Calculated properties

[LAK on r2SCAN geometries] In-Ga-Zn oxide (amorphous, 1:1:4 metal atomic ratio), O atom (bonded to 1 In, 1 Ga and 2 Zn; 3.34 Å from the defect) at interstitial H (charge +1; as a hydroxyl; nearest metals Ga at 2.4 Å, Zn at 2.6 Å, In at 2.6 Å, Ga at 3.1 Å and Ga at 3.5 Å) (remark: such values missed their lab check; a learned potential made the glass; the sign means little, as η is near 1): quadrupole coupling C_Q of ¹⁷O = -1.69 MHz
[r²SCAN] wurtzite GaN with Lu on 33.3% of the cation sites, (0001) film at +3% biaxial strain, one quasi-random Ga32Lu16N48 cell (remark: not checked against measurements): lattice constant a = 3.466 Å, lattice constant c = 5.111 Å
[PBEsol ΔSCF on r2SCAN+rVV10 geometries] Ru(0001), with a quarter layer of O in hcp hollows (2×2), C atom (bonded to 3 H and N; C-N 1.46 Å; one of 4 alike) of intact adsorbed HfCp(NMe2)3, coverage 0.99 per nm² (remark: its lab check passed, but had no case like this): core-level C 1s binding energy (from the Fermi level, calibrated to one measured line) = 285.22 eV
[PBE0-D3(BJ)//ωB97X-D3(BJ)] cleavage of the MnO–OH bond in gas-phase MnO(OH) (remark: not checked against measurements): bond dissociation energy at 0 K = 3.55 eV
[HSE] diamond cubic silicon, interstitial Zr (Zr_i), N↑ − N↓ equivalent to 3 μB at q = +1 and 2 μB at q = 0 (remark: the spin is unsure; such barriers missed their lab check, and real ones can be far lower): Marcus capture barrier (electron capture at charge +1) = 0.20 eV, classical capture barrier from the configuration-coordinate curves (hole capture at charge 0) = 2.31 eV
[r²SCAN] a-InGaZnO4 model prepared by cooling at 270 K/ps, In atom (bonded to 5 O; to 6 O without the defect; 2.58 Å from the defect) at an O vacancy holding one H (charge +1; as H on metal; the missing O was bonded to 2 In and 1 Ga; nearest metals Ga at 1.9 Å, In at 2.3 Å, In at 2.6 Å, Zn at 2.8 Å and In at 3.1 Å) (remark: such values missed their lab check, which had only other elements; a learned potential made the glass): quadrupole coupling C_Q of ¹¹⁵In = 275 MHz, field-gradient asymmetry η = 0.84
[ωB97M-V/SMD//B3LYP-D4] the first transition state in the aqueous cleavage of the In-O bond of [In(OH)3-OSi(OH)3]⁻ (a cluster model of a silicate of In) by HF2⁻, 3 further explicit waters, etchant at 1 mol/L, a path on which the metal first binds the new group; at this point: In-F forms (remark: continuum solvation is poor at so high a charge): In-O Wiberg bond order (bond to the leaving group) = 0.49, intrinsic atomic orbital charge on the central In = 1.59 e, intrinsic atomic orbital charge on the leaving O = -1.06 e, In-F Wiberg bond order (forming bond) = 0.10
[PBE0-D3(BJ)/SMD//B3LYP-D4] the aqueous reaction HOOCCOOH + Sn(OH)3(OSn(OH)3) → Sn(OH)3(OC(O)(C(O)(OH))) + Sn(OH)4, undissociated molecules at 1 mol/L in pure water, no explicit solvent (remark: checked against only a few measurements): Gibbs energy of reaction at 25 °C = -14.0 kJ/mol
[ωB97M-V/SMD//B3LYP-D4] aqueous cleavage of the Si-H bond of Si(SiH3)(CH3)(OH)-H (a cluster model of silicon with carbon) by HF2⁻, explicit solvation by 3 further H2O, 1 mol dm⁻³ etchant, by an associative mechanism (remark: this method missed its lab check): electronic energy of the reactant complex relative to the separated reactants = -34.1 kJ/mol, electronic energy of the first transition state relative to the separated reactants (Si-F forms and 2 H transfers) = 4.4 kJ/mol, electronic energy of the intermediate relative to the separated reactants (adduct) = -12.8 kJ/mol, electronic energy of the second transition state relative to the separated reactants (Si-H breaks and H transfer) = 5.7 kJ/mol, electronic energy of the product complex relative to the separated reactants = -111.4 kJ/mol
[transition-state theory on r2SCAN+rVV10] clean W(110) surface, reaction [C6H5N]H* + Mo(NMe2)4 → [C6H5N]Mo(NMe2)3* + HNMe2 (Mo(NMe2)4 = tetrakis(dimethylamido)molybdenum) at a full inhibitor layer of aniline (bound by aniline → C6H6N* + ½ H2; 2.0 per nm²), 10 Pa gas pressure, 1.48 nm² cell (remark: not checked against measurements; with estimated vibrations): log10 of the prefactor of the reaction from the adsorbed state in s⁻¹ (250 °C) = 8.6, log10 of the rate constant of the reaction from the adsorbed state in s⁻¹ (250 °C) = 0.4
[transition-state theory on rev-vdW-DF2//r2SCAN+rVV10] methylated amorphous SiO2 (a model of SiOCH), with 2.8 Si-CH3 and 1.4 OH per nm², reaction O-[C3H9Si]* + Ru(EtCp)(NC4H4) → O-Ru(NC4H4)* + [C3H9Si]EtCp (Ru(EtCp)(NC4H4) = (ethylcyclopentadienyl)(pyrrolyl)ruthenium) at a full inhibitor layer of (dimethylamino)trimethylsilane (bound by SiMe3(NMe2) + H* → SiC3H9* + C2H7N; 0.7 per nm²), 1.45 nm² cell, gas at 10 Pa (remark: not checked against measurements; a higher saddle may lie on the way; from a constrained structure, not a true saddle; one patch of a glass that a learned potential made; the slab may have a lower form; with estimated vibrations): log10 of the rate constant of the reaction from the adsorbed state in s⁻¹ (250 °C) = -31.0
[r²SCAN] amorphous In-Ga-Zn oxide (In:Ga:Zn = 1:3:6), Ga atom (neighbours O at 1.83, 1.92, 1.92 and 2.12 Å; nearest metal In at 2.94 Å; 1.5 Å from the defect) at an O vacancy (charge +1; the missing O was bonded to 2 Ga and 1 Zn; nearest metals Ga at 1.5 Å, Ga at 1.6 Å, Zn at 3.0 Å, Zn at 3.1 Å and Zn at 3.5 Å) (remark: not checked against measurements; a learned potential made the glass; this method's Ga and In couplings were 30 to 70% too small in two measured radicals; the isotropic part lacks core polarization; this form is never the stable one in HSE06): isotropic ⁶⁹Ga hyperfine coupling = 639 MHz, principal ⁶⁹Ga hyperfine value (smallest in size) = 611 MHz, principal ⁶⁹Ga hyperfine value (middle in size) = 614 MHz, principal ⁶⁹Ga hyperfine value (largest in size) = 693 MHz
[r²SCAN] ZrO2:(Sc,F) in the polar Pca2₁ phase, 3.12% cation-site Sc and 1.56% anion-site F, zero stress, single Zr31ScO63F SQS, homogeneous polarization switching via the tetragonal phase (remark: the same calculation in r2SCAN+rVV10 missed its lab check; real films switch at far lower fields): intrinsic coercive field from the path's steepest slope (forward) = 11.0 MV/cm, intrinsic coercive field from the path's steepest slope (backward) = 10.0 MV/cm
[r²SCAN] cobalt monosilicide (CoSi) in P2_13: bulk density of states at the Fermi level = 0.141 states/(eV atom)
[r²SCAN] In-Ga-Zn oxide (amorphous, 3:2:1 metal atomic ratio), O atom (bonded to 1 In and 2 Ga; 3.06 Å from the defect) at an O vacancy holding two H (charge +2; as one H on metal and a hydroxyl; the missing O was bonded to 2 In, 1 Ga and 1 Zn; nearest metals Ga at 1.9 Å, Zn at 2.4 Å, In at 2.7 Å, In at 3.0 Å and In at 3.7 Å) (remark: not checked against measurements; a learned potential made the glass; without the cell's charged background, about 0.2 eV higher per unit of positive charge; with the core hole its sign may differ): initial-state O 1s binding-energy shift (relative to its element's mean in the defect-free film) = 0.34 eV, initial-state O 1s binding-energy shift (relative to the same atom without the defect) = 0.28 eV
[transition-state theory on rev-vdW-DF2//r2SCAN+rVV10] clean (100)-oriented TiN surface, reaction SiMe3(NEt2) → C7H18NSi* + H* (by C-H scission, on the surface's metal atoms; SiMe3(NEt2) = (diethylamino)trimethylsilane), 10 Pa gas pressure, 1.16 nm² cell (remark: this method missed its lab check on sticking probabilities; assumes that the H is carried off; with estimated vibrations): log10 of the net rate per site in s⁻¹, ignoring competing reactions (150 °C) = -12.5, log10 of the net rate per site in s⁻¹, ignoring competing reactions (250 °C) = -10.4, log10 of the net rate per site in s⁻¹, ignoring competing reactions (350 °C) = -8.9, log10 of the net rate per site in s⁻¹, ignoring competing reactions (450 °C) = -7.9